We ran SevenNet-0 (machine-learned potential) on a neutral lanthanum-site vacancy in LaCoC (No. 131) (24-atom simulation cell, with respect to the elemental phases) and found that its formation energy is 4.36 eV. We ran DFT-PBEsol on a (1 1 0) slab of CrNi5 (No. 123) (slab thickness = 8.6 Å) (remark: doubtful: the cells may be in different spin or electronic states, so their differences needn't come from the stated change) and found that its surface energy is 2.78 J/m2. We ran HSEsol on a (100) thin film of NbNi8 (film thickness ~11 Å, {110}-oriented with respect to the parent cubic axes, Cu in place of the outermost Ni) (remark: doubtful) and found that its work function is 4.67 eV. We ran DFT-PBEsol on Cu substituting for Hg in HgMgSeTe (R3m) (1 in 7) and found that its theoretical gap between filled and empty levels is 0.000 eV.